Computed values

Task: estimate the r2SCAN+rVV10 result for Sn2Zr3Se8 (C2/m, monoclinic).
Answer: average Bader volume of Zr 13.6 Å³, average Bader volume of Sn 24.9 Å³ and average Bader volume of Se 33.5 Å³

Task: estimate the r²SCAN result for Co2DyGe2 (I4/mmm, tetragonal).
Answer: average Bader volume of Dy 16.1 Å³, average Bader volume of Co 13.5 Å³ and average Bader volume of Ge 17.6 Å³

Task: estimate the r²SCAN result for Zn5NiLa2 (Cmcm, orthorhombic).
Answer: average Bader volume of La 22.9 Å³, average Bader volume of Ni 21.4 Å³ and average Bader volume of Zn 18.2 Å³

Q: What does r²SCAN give for ZnCaSbH (P3m1, trigonal)?
A: The average Bader volume of Ca is 14.7 Å³, the average Bader volume of Zn is 16.3 Å³, the average Bader volume of Sb is 38.0 Å³ and the average Bader volume of H is 9.3 Å³.

Q: What does r²SCAN give for NbZr3Hf (P-1, triclinic)?
A: The average Bader volume of Hf is 23.7 Å³, the average Bader volume of Zr is 21.0 Å³ and the average Bader volume of Nb is 23.4 Å³.

Q: What does r²SCAN give for Mg4Ni2GaAl (P-6m2)?
A: The average Bader volume of Mg is 6.9 Å³, the average Bader volume of Ni is 32.7 Å³, the average Bader volume of Ga is 23.4 Å³ and the average Bader volume of Al is 16.2 Å³.

Q: What does r2SCAN+rVV10 give for C16H10N4 (C2, monoclinic)?
A: The average Bader volume of C is 9.6 Å³, the average Bader volume of H is 5.9 Å³ and the average Bader volume of N is 16.2 Å³.

Q: What does r²SCAN give for TiGa2Ba3O8 (P-3m1, trigonal)?
A: The average Bader volume of Ba is 22.8 Å³, the average Bader volume of Ga is 8.7 Å³, the average Bader volume of Ti is 6.9 Å³ and the average Bader volume of O is 14.4 Å³.